DFT results

Formula; Space group; System; Method; min. optical phonon freq. at Γ (imag. as negative) [cm-1]
Mg2GeSiO6; No. 146; -; PBE; 230.5
TiZrS4; P3m1; -0.75% uniaxial strain along [11-20]; PBE+D3(BJ); 20.62
ScYLu2O6; No. 155; -; MACE-MPA-0 (machine-learned potential); -226.5
lithium bromide; -; two-dimensional (2D) nanosheet, biaxially strained in plane by +0.8%; PBE+D4; 62.47
Cd3ZnTe4; Pm; -; Stillinger-Weber (force field); 53.25
Mg2TlAl; F-43m; -; PET-OMat-S (machine-learned potential); 94.84
B3N2P; No. 44; -; GFN1-xTB (tight binding); 352.2
BaHfZn2; No. 123; -; PBEsol; 64.68